Simulation summary

1. solid Os(C8H10O)(acac)2 (C8H10O has SMILES C1=CC2CC=CC(C1)O2), molecular crystal, space group P-1, 2 formula units per primitive cell, hypothetical packing copied from the Ru analogue: PBE0-D4//rev-vdW-DF2 (remark: the same calculation in rev-vdW-DF2 missed its lab check on differences between like compounds; melting and decomposition are ignored; this method overstates metal-organics' vapor pressures, on average over tenfold) log₁₀(P_sat/Pa) at 25 °C -3.1, log₁₀(P_sat/Pa) at 125 °C 2.2, log₁₀(P_sat/Pa) at 175 °C 4.0, log₁₀(P_sat/Pa) at 225 °C 5.4, sublimation temperature at 1 Torr vapor pressure 395 K
2. aqueous conversion of [Au(C2H3N3)2(H2O)2]³⁺ (square planar, singlet, ligand bound by 2 ring N, protonated at ring N ×2) to [Au(C2H3N3)(C2H4N3)(OH)(H2O)]³⁺ (square planar, singlet, ligand bound by 2 ring N, protonated at ring N ×3), balanced by liquid water; ligand, in any protonation state: 1,2,4-triazole: ωB97M-V/SMD//B3LYP-D4 with 12 explicit outer waters and a learned potential's vibrations (remark: not checked against measurements; unsure by about 10 kJ/mol) standard-state Gibbs free energy change (25 °C) 34.0 kJ mol⁻¹
3. amorphous In-Ga oxide (In:Ga = 1:2), O atom (neighbours Ga at 1.85 Å (which has 4 O), Ga at 1.87 Å (4 O), In at 2.21 Å (5 O); 3.74 Å from the defect) at an O vacancy holding one H (charge +1; as H on metal; the missing O was bonded to 1 In and 2 Ga; nearest metals Ga at 1.8 Å, Ga at 1.9 Å, In at 2.1 Å, Ga at 3.0 Å and Ga at 3.3 Å): r2SCAN (remark: not checked against measurements; a learned potential made the glass; without the cell's charged background, about 0.2 eV higher per unit of positive charge; with the core hole its sign may differ) initial-state O 1s core-level binding energy shift relative to the O average in the defect-free film 0.28 eV, initial-state O 1s core-level shift (CLS) from the same atom's binding energy in the pristine structure 0.90 eV
4. rutile SnO2, Re on Sn's site, net spin 1 μB at charge +2 and 2 μB at charge +1: HSE06 + one-dimensional multiphonon theory (remark: other routes probably dominate; such values missed their lab check badly, and real capture can be far faster) direct multiphonon electron capture cross-section at room temperature, charge state +2 1.8e-19 cm², direct multiphonon electron capture cross-section at 150 K, charge state +2 3.5e-19 cm², direct multiphonon electron capture cross-section at 450 K, charge state +2 1.3e-19 cm², Cn (300 K, direct multiphonon capture, defect charge q = +2 before capture) 4.5e-12 cm³/s, Ea of the electron capture cross section around 300 K, defect initially in charge state +2 -0.02 eV
5. TaN in P6̄2m, interstitial Be diffusion: optB86b-vdW on r2SCAN geometries (remark: not checked against measurements; may not be converged with the cell's size) formation energy of the highest transition state for Be migration, referenced to bulk Be 5.59 eV
6. otherwise clean Si₀.₅Ge₀.₅(001)-(2×1) coherently strained to Si (−2.0% strain), reaction BCl2* → BCl* + Cl* (decomposition of an adsorbed fragment; the group's Cl moves to a surface Si atom that is two bonds from its site, and its B atom bonds to a surface Ge atom that is two bonds from its site) at the two atoms of one dimer (Si-BCl2 and Si-Cl), 2.36 nm² cell: HSE06-D3(BJ)//r2SCAN+rVV10 (remark: not checked against measurements; a state with two lone dangling bonds may have a lower, spin-polarized form; one random arrangement of the alloy) energy of the products relative to the reactants 0.34 eV
7. amorphous In-Ga oxide (In:Ga = 1:1), Ga atom (bonded to 5 O; 2.73 Å from the defect) at interstitial H (charge -1; as H on metal; nearest metals In at 1.7 Å, Ga at 2.7 Å, In at 2.8 Å, Ga at 2.8 Å and Ga at 3.4 Å): HSE06 on r2SCAN geometries (remark: such values missed their lab check; a learned potential made the glass; usually not the lowest form at this charge) ⁷¹Ga NMR quadrupolar coupling parameter C_Q 16.5 MHz
8. amorphous In-Zn-O with In:Zn = 2:1, O atom (of a hydroxyl; neighbours Zn at 2.02 Å (which has 4 O), Zn at 2.13 Å (5 O), In at 2.24 Å (6 O); H at 0.982 Å; 0.98 Å from the defect) at interstitial H (charge +1; as a hydroxyl; nearest metals Zn at 2.3 Å, In at 2.6 Å, In at 2.6 Å, Zn at 2.6 Å and In at 2.9 Å), 1 eV broadening, energy scale calibrated to ZnO's measured peak: r2SCAN with a full core hole (remark: not checked against measurements; a learned potential made the glass) O K-edge absorption cross section at the 1st of 2 peaks 1.42 Mb, O K-edge XAS intensity at the top of peak 2 of 2 (as a cross section) 0.91 Mb
9. the reaction ScCp3(g) + 3/2 [AlI3]2(g) + 6 H2(g) → Al3Sc(s) + 3 CpH(g) + 9 HI(g): RPBE//rev-vdW-DF2 (remark: this method missed its lab check, putting depositions too far uphill) ZPE-uncorrected reaction energy (electronic energies only) 9.65 eV, ΔG_rxn (200 °C, each gas at 1 bar) 6.66 eV, ΔG_rxn (300 °C, each gas at 1 bar) 6.07 eV, ΔG_rxn (400 °C, each gas at 1 bar) 5.51 eV
10. pristine W(110) slab, band of the twist of CH2 bonded to C and S (mixed with the rock of CH3 bonded to C; one mode per cell) at the reacting site after the step EtSH → SEt* + H* (EtSH dissociates at a bond to H), 1.1 nm² cell: r2SCAN+rVV10 (remark: not checked against measurements; the product may have lower forms) infrared intensity per cell for polarization perpendicular to the surface 0.2 km/mol
11. amorphous 2:1:3 indium-gallium-zinc oxide, O atom (bonded to 1 Ga and 2 Zn; 2.46 Å from the defect) at an O vacancy holding one H (charge -1; as H on metal; the missing O was bonded to 1 In, 1 Ga and 1 Zn; nearest metals Zn at 1.7 Å, Ga at 1.7 Å, In at 2.3 Å, In at 2.8 Å and Zn at 3.2 Å): r2SCAN (remark: such values missed their lab check; a learned potential made the glass; it may ionize in a larger cell; metals trap two of the electrons, and in HSE06 such forms are almost never as stable as charge +1; the sign means little, as η is near 1) ¹⁷O quadrupolar coupling constant C_Q -4.50 MHz, asymmetry ηQ of the quadrupole coupling tensor 0.98
12. clean β-Si₃N₄(0001) surface, band of the rock of CH3 bonded to N (mixed with the rock of CH3 bonded to C; the 3rd highest in wavenumber of 3 such; 2 modes per cell) at the reacting site after the step Hf(NEtMe)4 → Hf(NEtMe)3* + NEtMe*, 1.5 nm² cell: r2SCAN+rVV10 (remark: not checked against measurements; the product may have lower forms) infrared intensity per cell for polarization perpendicular to the surface 1.2 km/mol
13. adsorbate-free RuO₂(110), etch step SF6(g) → 2 F (each on 1 Ru) + SF4 (near the surface, with no covalent bond to it) (SF6 breaking its S-F bond), 1.18 nm² cell: RPBE//r2SCAN+rVV10 (remark: not checked against measurements; its electronic state is in doubt; r2SCAN+rVV10's magnetism here may be an artefact) E_ads before reaction (negative = bound) 0.37 eV, reaction energy ΔEr from the isolated reactants to the product -1.34 eV
14. O vacancy with Mg in place of Hf beside it near the interface of monoclinic HfO2(001) on amorphous SiO2, 0.2 Å into the monoclinic HfO2 from interface 1: r2SCAN (remark: one site in one model; a metastable level in HSE06; the same calculation in HSE06 missed its lab check) ε(-1/-2) − E_VBM (monoclinic HfO₂) 3.07 eV
15. InAl3P4 in P-43m, Cd on Al's site, an ordered alloy: DD-RSH-CAM (remark: a charge may not be stable; this method missed its lab check on levels) ZPL position for electron capture by a center of charge 0 2.12 eV, Franck–Condon shift for electron capture at charge 0 0.16 eV, avg. phonon energy (e⁻ capture at q = 0) 34 meV, S (Huang–Rhys, lower bound) for e⁻ capture at q = 0 4.8, classical barrier height Eb for radiationless electron capture at defect charge 0 5.87 eV, peak emission energy Eem for electron capture at charge 0 (if radiative) 1.96 eV
16. fluorinated (111) surface of cubic bixbyite Y₂O₃ with 3.1 bridging F atoms per nm², C atom (in C3H9Si; bonded to 3 H and Si; C-Si 1.85 Å) of reacted SiMe3Cl (split into C3H9Si (on O) and Cl (on Y)), coverage 0.52 per nm²: HSE06 ΔSCF on r2SCAN+rVV10 geometries (remark: its lab check passed, but had no case like this; other products may be lower) binding energy Eb of the carbon 1s level with respect to the vacuum level of the surface without adsorbates (calibrated to one measured line) 289.01 eV
17. the gas-phase dissociation B(CH2Ph)Cl2 → B(CH2Ph)Cl + Cl: CCSD(T)//ωB97X-D3(BJ) (remark: not checked against measurements) bond dissociation energy at 0 K 5.19 eV
18. Si, Pt_Si–Se_Si pair, net spin 0 μB at charge +2 and 1 μB at charge +1: DD-r2SCAN (remark: such values missed their lab check) photoluminescence linewidth at 0 K for recombination of a conduction-band electron with the defect in charge state +2 0.11 eV
19. *CH₃CH₂OH → *CH₃CHOH + *H on CH₂CHCHCH₂*-precovered Ru(0001), 2.0 CH₂CHCHCH₂* nm⁻², 1.02 nm² cell: RPBE//rev-vdW-DF2 reverse activation barrier from the separately adsorbed products 0.77 eV
20. H₃O⁺-mediated Si–O bond hydrolysis in Si(OSiH₃)(OH)₂–OSiH₃ (SiO₂ cluster model) in aqueous solution, no further explicit waters, etchant at 1 mol/L, associative path: ωB97M-V/C-PCM//B3LYP-D4 (remark: this method missed its lab check; the change with temperature is unreliable; with so few waters the barrier may be far off) log10 of the reaction rate per bond in 1/s from the Eyring equation at 80 °C with 1 M etchant 4.2, log10 of the reaction rate per bond in 1/s from the Eyring equation at 160 °C with 1 M etchant 5.1
21. reaction 2 MoCl4(g) + 2 N2H4(g) → Mo2N(s) + 3/2 N2(g) + 8 HCl(g): optB88-vdW//rev-vdW-DF2 (remark: this method missed its lab check, putting depositions too far uphill) ZPE-uncorrected reaction energy (electronic energies only) -0.20 eV, ΔG_rxn (200 °C, each gas at 1 bar) -4.32 eV, ΔG_rxn (300 °C, each gas at 1 bar) -4.98 eV, ΔG_rxn (400 °C, each gas at 1 bar) -5.66 eV
22. the aqueous cleavage of the Zr-O bond of Zr(OH)2F-OZr(OH)3 (a cluster model of ZrO2) by OH⁻, 3 further explicit waters, etchant at 1 mol/L, hydrolysis: ωB97M-V/SMD//B3LYP-D4 (remark: this method missed its lab check; the change with temperature is unreliable; the metal has fewer neighbors than in many solids, so may react far more easily than its film; the metal may hold too few waters; ωB97M-V's barriers on metals are below measured ones; forms with a further bridge, which can be much lower, were left out) log10 of the reaction rate per bond in 1/s from the Eyring equation at 80 °C with 1 M etchant 5.0
23. rupture of the Si–N linkage upon H₂PO₄⁻ attack on Si(NH₂)F₂–NHSiH₃ (a molecular model of silicon nitride) in aqueous media, 3 further explicit waters, etchant at 1 mol/L, associative path: ωB97M-V/C-PCM//B3LYP-D4 (remark: this method missed its lab check; the change with temperature is unreliable; probably overstates the barrier, as another protonated group would leave first; ωB97M-V's Si-N barriers are far below those from measured etch rates) log10 of the reaction rate per bond in 1/s from the Eyring equation at 80 °C with 1 M etchant 6.2, log10 of the reaction rate per bond in 1/s from the Eyring equation at 160 °C with 1 M etchant 6.3
24. Hg-substituted GaAs (F-43m, Ga-site dopant fraction 6.25%, dopant concentration 1.4×10²¹ cm⁻³), periodic array of neutral dopants, at the undoped r2SCAN lattice, no spin-orbit coupling: HSE06 on r2SCAN geometries (remark: not checked against measurements) free-hole count per dopant 1, calculated host bandgap before doping 1.300 eV